formula & symmetry & functional & remark & formation energy per atom [eV atom⁻¹] \\
\hline
Ba2SrZr2Nb2O12 & R-3m, rhombohedral & SevenNet-l3i5 (machine-learned potential) & - & -3.0 \\
ordered Cd0.25Zn0.75O & P3m1, trigonal & PBE+D3(BJ) & doubtful: it includes the strain energy of another functional's geometry & -1.3 \\